β-ZrF4 (100) surface, ligand transfer F* + SiCl3(CH3) → Cl* + SiFCl2(CH3), which hands Cl to a top Zr atom (originally bonded to 6 F), lateral cell area of 1.54 nm² by r2SCAN+rVV10 → interatomic Cl-Zr distance in the activated complex (bond made by the reaction) 2.55 angstrom, interatomic Si-F distance in the activated complex (bond made by the reaction) 1.96 angstrom, r(Si-Cl) at the TS, bond broken 2.37 angstrom, r(F-Zr) at the TS, bond broken 2.09 angstrom, ω_imag at the TS, lower bound on its absolute value 96 cm-1